r²SCAN+SOC predicts that Ba2Pt4Cu5Au in Cmmm, no. 65 has a volume per atom of 18.3 Å³/atom.
HSE06 hybrid DFT predicts that Ti5NbC3 in C2/m, no. 12 has a DOS within ~0.4 eV of EF of 0.398 states/eV per atom.
DFT (PBEsol) gives HfRhNi2 in P4/mmm, no. 123 a DOS within ~0.4 eV of EF of 0.861 states/eV per atom, a spin polarization around the Fermi energy of -5.32 % and a largest atomic spin magnetic moment of 0.070 Bohr magnetons.
DFT-LDA gives Nb4CrFeB4 in P4/m, no. 83 a magnetization M of 0.15 μB/atom.
Measurements on bulk In0.5Ga0.5P (alloy, F-43m) find a band gap of 1.98 eV. HISS+SOC gives a (11-20)-oriented surface of ordered In0.5Ga0.5P in R-3m, no. 166 (6.0 Å slab) a calculated electronic band gap of 0.72 eV.
DFT-LDA gives a two-dimensional structure of MoSeTe in P63mc, no. 186 (thickness of 2 layers) (remark: doubtful) an ionization energy of 4.42 eV.
DFT-LDA predicts that In3Ga5P2As6 in P1 has a calculated gap between the highest occupied and lowest unoccupied levels of 0.079 eV.
PBEsol+D3 predicts that ordered Mg0.5Zn0.5Se in Pmc21, no. 26 has a mh* (harmonic average over directions) of 0.376 m0.
DFT (PBEsol) gives a neutral indium vacancy defect (site 2 of 4) in In4N3P in P3m1, no. 156 (supercell size: 32 atoms, reference: pure elements) a defect formation energy of 4.73 eV.
mTASK predicts that a neutral yttrium antisite on the potassium site (site 2 of 2) in K2YBiS4 in P2/m, no. 10 (32-atom supercell) (remark: doubtful: the moment doesn't fit the electron count, so bands are partly filled on this k-mesh) has a net spin magnetic moment per cell of 1 Bohr magnetons and a largest atomic spin magnetic moment of 0.410 Bohr magnetons.
Measurements on Zn2TiO4 (cubic inverse spinel, Fd-3m) find an optical gap of 3.44 eV (direct Tauc plot, phase assigned within multiphase powder, diffuse reflectance Tauc plot). DD-RSH-CAM gives tetragonal Zn2TiO4 a calculated largest spacing between adjacent energy levels near the Fermi level of 5.832 eV and a calculated gap between the highest occupied and lowest unoccupied levels of 5.832 eV.
r²SCAN+rVV10 gives a neutral gold vacancy defect (next to 1 Au, 12 Ni and 3 Sc) in ScNi8Au3 in R3m, no. 160 (supercell size: 36 atoms, reference: pure elements) (remark: doubtful: it includes the strain energy of another functional's geometry) a defect formation energy of 2.31 eV.
r²SCAN+rVV10 predicts that a neutral molybdenum vacancy defect in VWMoMn in F-43m, no. 216 (supercell size: 32 atoms, reference: pure elements) (remark: doubtful: the cells may be in different spin or electronic states, so their differences needn't come from the stated change) has a defect formation energy of 1.92 eV.
HSE06 hybrid DFT gives a neutral Sb-on-Al antisite in Al2BiSbO8 in Cmmm (24-atom cell) a calculated gap between the highest occupied and lowest unoccupied levels of 0.000 eV.
DFT (PBEsol) predicts that half-Heusler HoNiBi has a magnetization M of 1.27 μB/atom.
r2SCAN meta-GGA predicts that ordered RbPt2Se0.5S2.5 in Cm, no. 8 (remark: doubtful: two programs disagree under PBEsol) has a mh* (harmonic average over directions) of 1.272 m0.
r2SCAN meta-GGA gives Ga2GeBi in I-42d, no. 122 a DOS within ~0.4 eV of EF of 0.466 states/eV per atom.
MACE-MPA-0 (machine-learned potential) predicts that a (100)-oriented surface of CoNi4 in C2/m, no. 12 (10.6 Å slab) has a surface formation energy of 2.77 J/m².
N12 gives rhodium replacing tin in chalcopyrite CdSnAs2 in I-42d, no. 122 (substituted fraction x = 1/8) (remark: doubtful: it includes the strain energy of another functional's geometry) a ΔE_sub of 1.14 eV.
DFT (PBEsol) predicts that a neutral calcium antisite on the lutetium site in CaLu2O4 in Fd-3m, no. 227 (supercell size: 28 atoms, reference: pure elements) has a defect formation energy of 3.70 eV.
HLE17 gives B2NP in Pmc21, no. 26 a calculated minimum direct band gap of 1.888 eV.
MACE-MPA-0 (machine-learned potential) predicts that Ti6CoCu5 in C2/m, no. 12 (remark: doubtful: it relaxed to a cell whose proportions differ from the given one's by over 8%) has a minimum optical phonon frequency ω_min at the Γ point (imaginary modes negative) of 33.84 1/cm.
r²SCAN+rVV10 predicts that the (010) surface of Sr6S5Se in C2/m (6.4 Å film) has a calculated electronic band gap of 1.66 eV.
HSE06 hybrid DFT gives a neutral Cu vacancy (site 3 of 3) in CaCu12 in C2/m (26-atom cell) a DOS within ~0.4 eV of EF of 0.241 states/eV per atom.
DFT-LDA gives antimony replacing sulfur (site 7 of 8) in TiSn3S8 in P3m1, no. 156 (substituted fraction x = 1/24) (remark: doubtful: it includes the strain energy of another functional's geometry) a ΔE_sub of 2.09 eV.
BEEF-vdW predicts that the (001) surface of Ti2Co in I4/mmm (9.5 Å film) has a DOS within ~0.2 eV of EF of 1.311 states/eV per atom, a spin polarization around the Fermi energy of 8.42 % and a largest atomic spin magnetic moment of 0.414 Bohr magnetons.
DD-RSH-CAM gives In2Si2O7 in Fd-3m a calculated largest spacing between adjacent energy levels near the Fermi level of 5.224 eV and a calculated gap between the highest occupied and lowest unoccupied levels of 5.224 eV.
DFT (PBEsol) predicts that BaAu2BiSb in P4/nmm has a DOS within ~0.2 eV of EF of 0.390 states/eV per atom.
MACE-MPA-0 (machine-learned potential) gives ordered Sc4CTe0.5Se0.5S in C2/m, no. 12 a volume per atom of 21.0 Å³/atom.
r2SCAN meta-GGA predicts that a (11-20)-oriented surface of InGaZnO4 in R3m, no. 160 (5.0 Å slab) has an average nearest-neighbor distance ⟨dNN⟩ of 1.937 angstrom, a film thickness measured between the outermost atomic centers of 3.533 angstrom and a minimum nearest-neighbour distance of 1.841 angstrom.
DFT (PBEsol) gives a neutral palladium vacancy defect in V3Pd2 in I4/mmm, no. 139 (25-atom supercell) a DOS within ~0.4 eV of EF of 0.935 states/eV per atom.
DFT (PBEsol) gives Pt5Ag6 in C2/m, no. 12 a compression modulus of 181 GPa.